We ran r2SCAN meta-GGA on WVC [P3m1, trigonal] and found that its vanadium electric field gradient (V_zz) is -1.75 ×10²¹ V/m², its asymmetry parameter η of the V EFG tensor is 0.00, its modulus of the vanadium nuclear quadrupole coupling e²Qq/h is 2.20 MHz, its maximum vanadium nuclear quadrupole resonance (NQR) frequency is 0.472 MHz, its tungsten electric field gradient (V_zz) is -7.64 ×10²¹ V/m² and its asymmetry parameter η of the W EFG tensor is 0.00.